Compound; Symmetry; Case; Functional; Remark; Net moment [μB per atom]
tetragonal USbBi; P4/nmm; +3.6% biaxial strain in the (001) plane, other dimensions held; DFT-LDA; -; 0.00
tetragonal Gd4BiSbO4; P4/mmm; -; DFT (PBEsol); -; 2.79
cubic Cu4ZnCdO8; F-43m; -; optB88-vdW; -; 0.00
Co3Fe3Cu2; Cmmm; -; HSE12s; doubtful: the cell isn't fully relaxed; 2.04
L10 RhMn; -; -; DFT (PBEsol); -; 0.00
rhombohedral GdScP2; R-3m; -; WC; -; 1.74
TiFe3Ga2; P4/mmm; -; r2SCAN meta-GGA; doubtful: it relaxed to a cell whose proportions differ from the given one's by over 8%; 0.95
hexagonal Zr3CrAl3Si2; P-62m; -; DFT (PBEsol); -; 0.10
triclinic SrCaCo4Al4N8; P1; -; DFT (PBEsol); -; 0.08
tetragonal Mn6SiGeC2; I-42m; +2% biaxial strain in the (001) plane; r²SCAN+rVV10; -; 1.49
orthorhombic Co5PtPdNi3; Amm2; -; WC; -; 1.15
Ag2Cr3TaS8; R-3m; spins up-up-down; DFT (PBEsol); -; 0.21
tetragonal Fe6Cu3PdIr2; P4/mmm; -; HSE06 hybrid DFT; -; 1.63
rhombohedral SrNi4O8; R-3m; -; SCAN+rVV10; -; 0.15
hexagonal AgMnS2; P63/mmc; -; PBEsol+SOC; -; 0.52
monoclinic Sr2MnWO6; P21/c; +0.8% biaxial strain in the (100) plane; r2SCAN meta-GGA; not the ground state; 0.50
cubic Co2NiAl; Fm-3m; -1.6% uniaxial strain along [111]; PBEsol+SOC; -; 0.58
rhombohedral Sr8NbRuO12; R-3; -; HSE06 hybrid DFT; -; 0.05
orthorhombic Fe3PtNi4; Pmmm; -; WC; -; 1.36
Co3Ag3Cu; Cm; -; HSE06 hybrid DFT; -; 0.89
orthorhombic CoPt6Fe5; Cmmm; at 7.5 GPa; DFT (PBEsol); -; 1.51
trigonal CsScMnI6; P312; +3% biaxial strain in the (0001) plane, other dimensions held; WC; -; 0.56
orthorhombic Co2Pt2NiAl5; Amm2; +1.2% uniaxial strain along [010]; DFT (PBEsol); -; 0.03
trigonal MnCo3Ga2; P-3m1; -; r2SCAN meta-GGA; -; 0.82